1. ZnMgO$_2$ in Pmc2$_1$, Ga incorporated on the Zn sublattice, chemically ordered alloy: r²SCAN distance between Ga and its nearest neighbor O in the +1 charge state 1.86 Å, Ga dopant offset from the lattice site at q = +1 0.00 Å
2. rhombohedral LaAlO3 in R-3c, Ga on Al's site: DD-RSH-CAM (remark: this charge state isn't settled) distance between Ga and its nearest neighbor O in the +2 charge state 1.82 Å, Ga dopant offset from the lattice site at q = +2 0.28 Å